Calculated properties

* diamond cubic Si (Fd-3m), C on Si's site next to In on Si's site, charge 0, spin 1/2, about Cs symmetry, nucleus: Si with 4 Si at 2.36 Å, 3.78 Å from the atom with the most spin, mean of 2 alike, the lower in isotropic coupling's size of 2 such: PBEsol on HSE06 geometries (remark: the cell is far too small for this state) Voronoi atomic spin population ρ 0.011 electrons
* SiO2(101) (α-cristobalite) with 4.9 F nm⁻², ligand transfer F* + SiHCl(CH3)2 → H* + SiFCl(CH3)2, which hands H to a top Si atom (originally bonded to 3 O and 1 F), lateral cell area of 1.63 nm²: ωB97M-V//r²SCAN+rVV10 with a CCSD(T) cluster correction (remark: not checked against measurements) adsorption energy E_ads prior to reaction, with negative values for exothermic adsorption -0.40 eV, energy change of reaction, separated reactants to products after desorption 0.01 eV, ΔE from separated reactants to adsorbed products, prior to desorption -0.42 eV, E_des(product) 0.43 eV